Computed values

## Y2ScAg3O6 (C2/m)
MACE-MPA-0 (machine-learned potential) results
modulus of rigidity (Hill average): 31.25 GPa
isotropic Young's modulus in the Voigt–Reuss–Hill (VRH) scheme: 84.82 GPa
Poisson's ratio (Hill): 0.357
longitudinal sound velocity vl (polycrystalline): 5.056 km/s
polycrystalline shear wave velocity: 2.384 km/s
θD from elastic constants: 315.9 K

## tetragonal MgGeBi2 (I-42d, no. 122)
N12 results
modulus of rigidity (Hill average): 12.07 GPa
isotropic Young's modulus in the Voigt–Reuss–Hill (VRH) scheme: 32.36 GPa
C11: 45.71 GPa
C12: 28.92 GPa
C13: 28.45 GPa
C33: 41.68 GPa

## Ca2IrCdC (P4/mmm)
PET-OMat-S (machine-learned potential) results
modulus of rigidity (Hill average): 40.94 GPa
isotropic Young's modulus in the Voigt–Reuss–Hill (VRH) scheme: 103.7 GPa
C11: 125.7 GPa
C12: 8.09 GPa
C13: 33.73 GPa
C33: 352.2 GPa

## hexagonal Mg2PtSn (P6_3/mmc, no. 194)
SevenNet-0 (machine-learned potential) results
modulus of rigidity (Hill average): 22.90 GPa
isotropic Young's modulus in the Voigt–Reuss–Hill (VRH) scheme: 63.73 GPa
C11: 137.9 GPa
C12: 109.2 GPa
C13: 60.02 GPa
C33: 150.6 GPa